Q: What does r2SCAN+rVV10 on rev-vdW-DF2 geometries give for an ordered monolayer of the sulfonic acid C12H26O3S (R-SO3H → RSO3* + ½ H2, R = dodecyl) on clean copper (100) surface (coverage 4.51 molecules nm⁻², 2 per surface cell) (remark: not checked against measurements)?
A: The energy of reaction per attached molecule starting from the unfunctionalised substrate and the gas (negative if downhill) is -2.67 eV and the WF of the uncoated surface is 4.65 eV.